Calculated properties

InGaZnO₄ (amorphous), O atom (bonded to 1 In, 1 Ga and 1 Zn; 1.66 Å from the defect) at interstitial H (charge -1; as a hydroxyl; nearest metals Zn at 2.3 Å, Ga at 2.5 Å, Zn at 2.8 Å, Ga at 2.9 Å and Ga at 3.2 Å) by LAK on r2SCAN geometries (remark: such values missed their lab check; a learned potential made the glass; it may ionize in a larger cell; metals trap two of the electrons, and in HSE06 such forms are almost never as stable as charge +1; includes a lasting rearrangement of the glass) -> ¹⁷O NMR quadrupolar coupling parameter C_Q 3.04 MHz